Computed values

formula & symmetry & method & result \\
\hline
BaSrCrBiO$_6$ & F$\bar{4}$3m, cubic & GGA-PBE & a-axis lattice constant 8.361 Å; calculated density 6.614 g/cm^3; nearest-neighbor distance averaged over all atoms 2.143 Å \\
ordered Mg$_{0.125}$Zn$_{0.875}$O & R3m, rhombohedral & GGA-PBE & a-axis lattice constant 3.270 Å; unit-cell edge length c 63.97 Å; calculated density 5.128 g/cm^3; nearest-neighbor distance averaged over all atoms 2.000 Å \\